{"compound": "PdNiGe", "space_group": "P4/nmm", "system": "Mo substituting for Pd, 12.5% Mo", "method": "MGGAC", "D(E) averaged from about 0.4 eV below to about 0.4 eV above EF [states/eV per atom]": 0.374}
{"compound": "RuPt6Pd", "space_group": "No. 123", "system": "V_Pt (q = 0) (next to 2 Pd, 8 Pt and 2 Ru), supercell of 32 atoms", "method": "HSEsol", "D(E) averaged from about 0.4 eV below to about 0.4 eV above EF [states/eV per atom]": 0.925}
{"compound": "Ca2RhPdN", "space_group": "P4/mmm", "system": "neutral Pd vacancy, 40-atom cell", "method": "HSE06", "remark": "doubtful: the average over energy may be far from the value at the Fermi level itself, and can even change the other way", "D(E) averaged from about 0.4 eV below to about 0.4 eV above EF [states/eV per atom]": 0.332}
{"compound": "TiPdSi2", "space_group": "No. 123", "system": "Ga_Pd, Ga doping level: 25%", "method": "PBEsol", "D(E) averaged from about 0.4 eV below to about 0.4 eV above EF [states/eV per atom]": 0.498}
{"compound": "Nb3W9S17ClTe6", "space_group": "No. 157", "method": "r2SCAN", "D(E) averaged from about 0.4 eV below to about 0.4 eV above EF [states/eV per atom]": 0.226}
{"compound": "MgSc3N", "space_group": "No. 1", "method": "OFR2", "D(E) averaged from about 0.4 eV below to about 0.4 eV above EF [states/eV per atom]": 0.930}
{"compound": "SrCuO2", "space_group": "Cmcm", "system": "Re substituting for Cu, 1 in 8", "method": "HSE06", "D(E) averaged from about 0.4 eV below to about 0.4 eV above EF [states/eV per atom]": 0.043, "spin polarisation of the electronic states near the Fermi level [%]": 2.09, "total spin magnetic moment of the cell [μB]": 0.392, "largest local spin magnetic moment μ_spin [μB]": 0.679}
{"compound": "Mo7CrN8", "space_group": "No. 156", "method": "r2SCAN+rVV10", "D(E) averaged from about 0.4 eV below to about 0.4 eV above EF [states/eV per atom]": 0.388}
{"compound": "Ru3Ge7", "space_group": "Im-3m", "system": "neutral Ge vacancy (7-fold site), 40-atom cell", "method": "PBEsol", "D(E) averaged from about 0.4 eV below to about 0.4 eV above EF [states/eV per atom]": 0.406}
{"compound": "BeCdPb2As4", "space_group": "No. 121", "method": "HSE06", "D(E) averaged from about 0.4 eV below to about 0.4 eV above EF [states/eV per atom]": 0.097}
{"compound": "Rb2LiVCl6", "space_group": "No. 166", "system": "Cs_Rb (site 1 of 2), 1 out of 8", "method": "r2SCAN", "D(E) averaged from about 0.4 eV below to about 0.4 eV above EF [states/eV per atom]": 0.200, "spin polarisation of the electronic states near the Fermi level [%]": 100, "total spin magnetic moment of the cell [μB]": 8, "largest local spin magnetic moment μ_spin [μB]": 1.845}
{"compound": "W5Ge4Si6", "space_group": "No. 107", "method": "PBEsol", "D(E) averaged from about 0.4 eV below to about 0.4 eV above EF [states/eV per atom]": 0.189}
{"compound": "Sn3GeSi10", "space_group": "No. 8", "method": "HISS", "remark": "doubtful: the average over energy may be far from the value at the Fermi level itself, and can even change the other way", "D(E) averaged from about 0.4 eV below to about 0.4 eV above EF [states/eV per atom]": 0.034}
{"compound": "Hf2CN", "space_group": "No. 160", "system": "N_C (q = 0), supercell of 28 atoms", "method": "OFR2", "D(E) averaged from about 0.4 eV below to about 0.4 eV above EF [states/eV per atom]": 0.312}
{"compound": "Au2Ag7", "space_group": "No. 162", "system": "Ni_Au, Ni doping level: 25%", "method": "HSEsol", "D(E) averaged from about 0.4 eV below to about 0.4 eV above EF [states/eV per atom]": 0.254}
{"compound": "MnAuZn6", "space_group": "No. 123", "system": "Ag_Zn (next to 4 Mn and 8 Zn), Ag doping level: 16.7%", "method": "HSE06", "D(E) averaged from about 0.4 eV below to about 0.4 eV above EF [states/eV per atom]": 0.242, "spin polarisation of the electronic states near the Fermi level [%]": -17.40, "total spin magnetic moment of the cell [μB]": 4.29, "largest local spin magnetic moment μ_spin [μB]": 4.420}
{"compound": "Sr4YSe5", "space_group": "No. 87", "method": "r2SCAN", "D(E) averaged from about 0.4 eV below to about 0.4 eV above EF [states/eV per atom]": 0.270}
{"compound": "ZrTi2AgN", "space_group": "No. 123", "system": "Hf_Zr, Hf doping level: 12.5%", "method": "r2SCAN", "D(E) averaged from about 0.4 eV below to about 0.4 eV above EF [states/eV per atom]": 0.735}
{"compound": "Sc4C2SSe", "space_group": "No. 187", "system": "Si_C, 1 out of 8", "method": "r2SCAN", "D(E) averaged from about 0.4 eV below to about 0.4 eV above EF [states/eV per atom]": 0.105}
{"compound": "PdFeCu3Ni2", "space_group": "P1", "method": "PBEsol", "D(E) averaged from about 0.4 eV below to about 0.4 eV above EF [states/eV per atom]": 0.790, "spin polarisation of the electronic states near the Fermi level [%]": -44.66, "largest local spin magnetic moment μ_spin [μB]": 2.862, "mixing energy relative to PdCu4Ni2 and PdFe4Ni2 in the P-1 structure [meV atom⁻¹]": 12.65}
{"compound": "ScSnO2", "space_group": "No. 166", "system": "V_Sn (q = 0), supercell of 28 atoms", "method": "HSE06", "D(E) averaged from about 0.4 eV below to about 0.4 eV above EF [states/eV per atom]": 0.079}
{"compound": "WPt6Cu", "space_group": "No. 123", "system": "Ni_Cu, 1 out of 4", "method": "HSE06", "D(E) averaged from about 0.4 eV below to about 0.4 eV above EF [states/eV per atom]": 0.463, "spin polarisation of the electronic states near the Fermi level [%]": -4.94, "total spin magnetic moment of the cell [μB]": 1.225, "largest local spin magnetic moment μ_spin [μB]": 1.003}
{"compound": "TaVW4Mo2", "space_group": "P-4m2", "system": "neutral Ta-on-V antisite, 32-atom cell", "method": "HSE06", "D(E) averaged from about 0.4 eV below to about 0.4 eV above EF [states/eV per atom]": 0.360}
{"compound": "BaLaAu4", "space_group": "No. 119", "system": "Cu_Au (site 1 of 2), 1 out of 20", "method": "r2SCAN+SOC", "D(E) averaged from about 0.4 eV below to about 0.4 eV above EF [states/eV per atom]": 0.516}
{"compound": "Ca5Ir3S6O6", "space_group": "No. 189", "method": "PBEsol", "D(E) averaged from about 0.4 eV below to about 0.4 eV above EF [states/eV per atom]": 0.574, "spin polarisation of the electronic states near the Fermi level [%]": -10.24, "maximum phonon frequency at Γ (simulation cell) [1/cm]": 524.2, "largest local spin magnetic moment μ_spin [μB]": 0.446, "mixing energy relative to Ca5Ir3O12 and Ca5Ir3S12 in the P-62m structure [meV atom⁻¹]": 289.1}
{"compound": "TaVSi2P2", "space_group": "No. 99", "method": "GAM", "D(E) averaged from about 0.4 eV below to about 0.4 eV above EF [states/eV per atom]": 0.243}
{"compound": "NbMoSSe3", "space_group": "No. 25", "system": "As_S, 1 out of 4", "method": "HSE06+D3(BJ)", "D(E) averaged from about 0.4 eV below to about 0.4 eV above EF [states/eV per atom]": 0.338}
{"compound": "CuAl2O4 (copper aluminate)", "space_group": "No. 141", "method": "PBEsol", "D(E) averaged from about 0.4 eV below to about 0.4 eV above EF [states/eV per atom]": 0.485, "spin polarisation of the electronic states near the Fermi level [%]": -70.19, "largest local spin magnetic moment μ_spin [μB]": 0.632}
{"compound": "Au4Al3", "space_group": "No. 139", "system": "H_i (q = 0), supercell of 35 atoms", "method": "GAM", "D(E) averaged from about 0.4 eV below to about 0.4 eV above EF [states/eV per atom]": 0.217}
{"compound": "UB12 (uranium dodecaboride)", "space_group": "No. 225", "method": "r2SCAN", "D(E) averaged from about 0.4 eV below to about 0.4 eV above EF [states/eV per atom]": 0.267}
{"compound": "Pd9AuSn2", "space_group": "P4/mmm", "system": "neutral Pd vacancy (site 1 of 4), 24-atom cell", "method": "rev-vdW-DF2", "D(E) averaged from about 0.4 eV below to about 0.4 eV above EF [states/eV per atom]": 0.768}
{"compound": "Y3Au2Ga", "space_group": "No. 123", "system": "Ca_Y (next to 4 Au and 4 Ga), 1 out of 12", "method": "r2SCAN", "D(E) averaged from about 0.4 eV below to about 0.4 eV above EF [states/eV per atom]": 0.536}